DFT results

Formula & Space group & System & Method & Remark & Result \\
\hline
interstitial C at the (8 -9 1 5)/(4 -3 -1 -15) asymmetric grain boundary (86°) of hcp Ru & - & site no. 3 of 84 in order of increasing energy from a machine-learning potential, 0.97 solutes per nm² & DFT-r2SCAN & not checked against measurements & ΔE_seg (reference: solute at its most stable site in bulk Ru, negative = favourable) -1.37 eV \\
amorphous SiO2 with a surface OH density of 4.1 nm⁻² & - & surface O atom (bonded to Si, and to Hf of the adsorbate; 0.6 Å below the adsorbate-free surface's top heavy atom) beside reacted HfCp(NMe2)3 (turned into C11H24HfN3 (with H from the slab, on O)), 0.69 nm⁻² coverage & r²SCAN+rVV10 & one small patch, and a learned potential made the glass; the surface is metastable, as it has a lower form; other products may be lower & length of the O–Si bond 1.59 Å; O(surface)-Hf(adsorbate) bond distance 2.05 Å \\
(3 NH2 + 1 NH3) per 4 top Al atoms on AlN(0001) & - & (cyclopentadienyl)trimethoxohafnium adsorbed, 1.00 nm² supercell & transition-state theory on optB88-vdW//r²SCAN+rVV10 & not checked against measurements; the polar slab has an unscreened field & log10[k_des,mol (s⁻¹)] at 150 °C 10.8; log10[k_des,mol (s⁻¹)] at 250 °C 12.6 \\
heavily aluminum-doped InAs (F-43m, 1.1×10²¹ dopant atoms/cm³ on 6.25% of the indium sites) & - & periodically repeated neutral impurity, at the pure host's r2SCAN+rVV10 lattice constants, SOC not included & DFT-r2SCAN & not checked against measurements & dopant-induced VB edge shift (host-core reference) -0.041 eV; Bloch character retained by the valence band edge 97 %; fraction of the valence band edge state on aluminum 0.6 %; CBM energy of the doped crystal relative to the pristine CBM, after alignment at the host cores 0.023 eV; Bloch character retained by the conduction band edge 100 %; proportion of the CBM wavefunction residing on Al 2.1 % \\
amorphous HfO2 with 6.7 OH per nm² & - & reaction O-H* + Ru(EtCp)2 → O-Ru(EtCp)* + EtCpH (Ru(EtCp)2 = bis(ethylcyclopentadienyl)ruthenium) at a full inhibitor layer of trimethoxy(propyl)silane (bound by Si(nPr)(OMe)3 + H* → SiC5H13O2* + CH4O; 2.5 per nm²), less one molecule per cell,, 1.19 nm² cell & rev-vdW-DF2//r²SCAN+rVV10 & not checked against measurements; a surface atom is drawn up, over an unknown barrier; an unconfirmed saddle; one patch of a glass that a learned potential made & apparent barrier (transition state vs. separated reactants) 2.24 eV; activation energy from the adsorbed state 3.14 eV; change in transition-state energy on inhibition, inhibited minus uninhibited, most favourable site on each surface 1.42 eV \\
an isolated pair of neutral Ne and Si atoms & - & lowest electronic state found, relative to the separate atoms & scalar-relativistic Hartree-Fock & not checked against measurements & interaction potential at an internuclear distance of 1.4 Å 5.345 eV; interaction potential at an internuclear distance of 1.5 Å 3.756 eV; interaction potential at an internuclear distance of 1.6 Å 2.711 eV; interaction potential at an internuclear distance of 1.8 Å 1.488 eV; interaction potential at an internuclear distance of 2 Å 0.839 eV; interaction potential at an internuclear distance of 2.2 Å 0.470 eV \\
zincblende GaN with 8.33% Sb cation substitution & - & stress-free, Ga44Sb4N48 SQS supercell, one configuration & DFT-PBEsol & not checked against measurements & total energy difference with respect to the wurtzite phase 13.3 meV per formula unit \\
Rh(CO)2⁺ formation from gas-phase RhH(CO)2 (e⁻ + RhH(CO)2 → Rh(CO)2⁺ + H + 2e⁻) & - & - & B2GP-PLYP-D3(BJ)//ωB97X-D3(BJ) & not checked against measurements; a ground state's spin is unsure & thermochemical threshold Eth(0 K) 10.81 eV \\
amorphous Al2O3 on amorphous SiO2 & - & Si atom (bonded to 4 O at 1.58 to 1.78 Å; 2.9 Å from the defect's centre; 0.5 Å into the amorphous SiO2 from the interface) at an O vacancy (charge +2; 1.7 Å into the amorphous SiO2 from the interface) in a stack & r²SCAN ΔSCF on HSE06 geometries & atoms' shifts narrowly missed their lab check; one small model of the interface; atoms move off their sites; not converged with the cell's size; the frozen core made Si's shifts 12% too large in test molecules & Si 2p binding energy shift relative to the average inside the defect-free amorphous SiO2 1.36 eV \\
gaseous NiO2 & - & name: nickel dioxide & r²SCAN-D4//ωB97X-D3(BJ) & not checked against measurements; a ground state's spin is unsure & vertical ionisation energy (VIE) 10.96 eV; electron affinity (vertical) 3.35 eV; adiabatic electron affinity (EA_a) 3.50 eV \\
initially clean W(110) with 10.6 Cl atoms added per nm² & - & recoil ejection of Cl from the surface, PKA: outermost Cl with 1 Cl–W bond to the surface, E_PKA = 3.765 eV, direction: outward normal, cell: 0.85 nm², temperature: 0 K, one trajectory & r²SCAN molecular dynamics & the fragment may still share charge with the slab where its flight was stopped & height of the Cl atom above its initial position at 13.37 fs 0.58 Å; height of the Cl atom above its initial position at 25.01 fs 1.03 Å; height of the Cl atom above its initial position at 41.28 fs 1.56 Å; height of the Cl atom above its initial position at 57.19 fs 2.00 Å; height of the Cl atom above its initial position at 79.39 fs 2.53 Å; height of the Cl atom above its initial position at 104.7 fs 3.07 Å \\
Y in place of Zr paired with a vacancy of O at the 180° domain wall on (100) in polar orthorhombic (Pca21) ZrO2 & - & with the tetragonal pattern kept and the polar layers in register, charge +1, defect at (0, 0, 0) and (0.25, -0.25, 0.25) of the non-polar parent's cell, 3-fold O site, one defect per 51 Å² of wall, wall moving with oxygen staying in its cation tetrahedron & r²SCAN on r²SCAN+rVV10 geometries & not checked against measurements; the defect changes its form as the wall passes; a layer can be half reversed, so the wall's places are only nominal; the wall slides freely from some places; the fixed cell favours places midway through a step; depends on the cell's width; uncorrected for its images' field, which can attract the wall & maximum cumulative energy rise as the domain wall passes the defect, easier direction 0.659 eV; overall activation energy for the domain wall to cross the defect, harder direction 0.728 eV \\
gas-phase ion-pair formation e⁻ + SiCl2(OEt) → SiCl(OEt)⁺ + Cl⁻ + e⁻ & - & - & B2GP-PLYP-D3(BJ)//ωB97X-D3(BJ) & not checked against measurements & thermochemical threshold Eth(0 K) 8.05 eV \\
OsO4 adsorbed on the hydroxylated (0001) surface of α-Al2O3, with 15.3 bridging OH groups per nm² & - & molecular adsorption, coverage 0.73 nm⁻² & r²SCAN+rVV10 & - & energy cost of deforming the surface to its adsorbed geometry 0.11 eV; adsorbate strain energy (distortion/interaction analysis) 0.20 eV; adsorbate-surface interaction energy relative to the deformed fragments -1.01 eV; change in nonlocal dispersion energy on adsorption -0.31 eV; ZPE change on adsorption 0.03 eV; highest normal-mode wavenumber of the adsorbate in the harmonic approximation 1007 cm-1 \\
initially bare NiAl(110), after adsorbing 8.7 I per nm² & - & 0.92 nm² cell & r²SCAN+rVV10 & a rebuilt layer, which a real surface needn't reach; this method missed its lab check on level shifts & WF 5.09 eV; work function change relative to the unmodified surface 0.22 eV \\
aqueous cleavage of the Si-N bond of Si(NH2)2(OH)-NHSiH3 (a cluster model of silicon nitride) by water (helped by NH4⁺) & - & with 3 extra explicit water molecules and 1 M etchant, via an associative route other than the lowest route identified & r²SCAN-D4/SMD//B3LYP-D4 & this method missed its lab check; a structure keeps a stray imaginary mode; ωB97M-V's Si-N barriers are far below those from measured etch rates & largest free energy barrier at 25 °C measured from the reactants or any preceding minimum 41.5 kJ/mol \\
amorphous WO3 with 4.1 OH per nm² (a model of tungsten's native oxide) & - & reaction O-H* + MoCl5 → O-MoCl4* + HCl, 1.46 nm² cell, gas at 10 Pa & transition-state theory on HSE06-D3(BJ)//r²SCAN+rVV10 & not checked against measurements; one patch of a glass that a learned potential made & Arrhenius activation energy for product desorption into the gas phase at 250 °C 0.33 eV; common logarithm of k_des in s⁻¹ for the volatile product at 250 °C 11.7 \\
molybdenum & #229 & adsorbed C* on the (110) facet, C line density of one atom per 8.1 Å of ledge, unreconstructed vicinal (5 4 -1) face with ledges along [1-11] and terraces 11.5 Å across & DFT-PBEsol & not checked against measurements; the binding is too near zero to tell its sign & energetic preference for the best step site over the best terrace site (positive for accumulation at steps) -0.04 eV; shift in step-edge energy per unit length for terrace-to-step transfer of carbon 5 meV/Å; log₁₀(θ_step/θ_terrace) for the most favorable step and terrace sites in the dilute Boltzmann limit at 25 °C -0.7; log₁₀(θ_step/θ_terrace) for the most favorable step and terrace sites in the dilute Boltzmann limit at 200 °C -0.4; log₁₀(θ_step/θ_terrace) for the most favorable step and terrace sites in the dilute Boltzmann limit at 400 °C -0.3 \\
SiFBrI⁺ formation from gas-phase SiFClBrI (e⁻ + SiFClBrI → SiFBrI⁺ + Cl + 2e⁻) & - & - & ωB97M-V//ωB97X-D3(BJ) & not checked against measurements & thermochemical threshold Eth(0 K) 12.34 eV \\
CCC on Ni(111) & - & - & RPBE//rev-vdW-DF2 & the same calculation in rev-vdW-DF2 missed its lab check & formation energy with CH4(g) and H2(g) as reference states 6.31 eV \\
supported Bi_6 cluster on bare c-TaN(100) with a distorted substrate & - & most stable cluster geometry obtained, surface reaction not included & RPBE & the same calculation in r2SCAN+rVV10 missed its lab check; a larger cell may hold a lower, longer shape; a soft, vacancy-free slab, unlike the real crystal & per-atom dissociation energy of the supported cluster into isolated adatoms 0.43 eV; energy to remove one atom from the cluster as an isolated adatom 0.51 eV; per-atom atomisation energy of the adsorbed cluster into gas-phase atoms, leaving the clean slab 2.50 eV; splitting energy into 4-atom + 2-atom adsorbed clusters 0.01 eV; splitting energy into 3-atom + 3-atom adsorbed clusters -0.11 eV \\
amorphous InZnO_x (In/Zn = 5/1) & - & O atom (neighbours In at 2.05 Å (which has 5 O), In at 2.10 Å (6 O), In at 2.19 Å (6 O); H at 2.28 Å; 2.28 Å from the defect) at interstitial H (charge -1; as H on metal; nearest metals In at 1.9 Å, In at 2.0 Å, In at 2.2 Å, In at 3.2 Å and Zn at 3.3 Å) & r²SCAN ΔSCF & not checked against measurements; a learned potential made the glass; usually not the lowest form at this charge; without the cell's charged background, about 0.2 eV higher per unit of positive charge & oxygen 1s core-level binding energy minus its mean value in the film without defects -0.63 eV \\
H2O on GaN(0001) terminated by a 3:1 mix of NH2 and NH3 on the top Ga atoms & - & molecular adsorption, coverage 0.95 nm⁻² & ωB97M-V//r²SCAN+rVV10 & not checked against measurements; the slab has an unscreened polarization field & E_ads (negative for stable adsorption) -0.32 eV \\
Hf (single atom) / free-standing pristine 1L 1T-HfS2 & - & - & rev-vdW-DF2 on r²SCAN+rVV10 geometries & the same calculation in r2SCAN+rVV10 missed its lab check; may not be converged & E_sheet + E_free atom − E_sheet+atom at the most stable site 4.92 eV; ETS (through-sheet penetration, free atom = 0) -2.54 eV \\